First-principles data

Task: estimate the SevenNet-l3i5 (machine-learned potential) result for SrCaCuGa (space group R3m) (remark: without LO-TO splitting).
Answer: ω_max(Γ) 188 cm^-1

Task: estimate the r2SCAN meta-GGA result for Ag1 Sr2 (space group I4/mcm) (remark: without LO-TO splitting).
Answer: ω_max(Γ) 118 cm^-1

Task: estimate the MACE-MPA-0 (machine-learned potential) result for ScNiCuAl (space group F-43m) (remark: without LO-TO splitting).
Answer: ω_max(Γ) 268 cm^-1

Q: What does PET-OMat-S (machine-learned potential) give for Al1 Au5 In1 (space group P4/mmm) (remark: without LO-TO splitting)?
A: The ω_max(Γ) is 276 cm^-1.

Task: estimate the HSE06 hybrid DFT result for Al2 Cu1 Ti1 (space group I-4m2) (remark: without LO-TO splitting).
Answer: ω_max(Γ) 358 cm^-1

Task: estimate the r2SCAN meta-GGA result for Cl6 In1 Se1 Tl1 (space group I-4) ([001] axis strained uniaxially by -2.4%) (remark: without LO-TO splitting).
Answer: ω_max(Γ) 291 cm^-1

Q: What does HSE06 hybrid DFT give for Mg1 Se2 Te2 Zn3 (space group P3m1) (remark: without LO-TO splitting)?
A: The ω_max(Γ) is 303 cm^-1.

Task: estimate the DFT (PBEsol) result for Fe2 Ti1 Zr1 (space group P4/mmm) (remark: without LO-TO splitting).
Answer: ω_max(Γ) 340 cm^-1

Q: What does MACE-MPA-0 (machine-learned potential) give for In5NP2As2 (space group R3m) (-0.8% biaxial strain in the (0001) plane) (remark: without LO-TO splitting)?
A: The ω_max(Γ) is 513 cm^-1.

Task: estimate the DFT (PBEsol) result for MgCd2ZnSe4 (space group Pmm2) (remark: without LO-TO splitting).
Answer: ω_max(Γ) 279 cm^-1

Q: What does r2SCAN meta-GGA give for Al2 N4 Sc1 Y1 (space group P2/m) (remark: without LO-TO splitting)?
A: The ω_max(Γ) is 697 cm^-1.

Q: What does r2SCAN+D3(BJ) give for S5 Se1 Sn2 V1 (space group P3m1) (remark: without LO-TO splitting)?
A: The ω_max(Γ) is 379 cm^-1.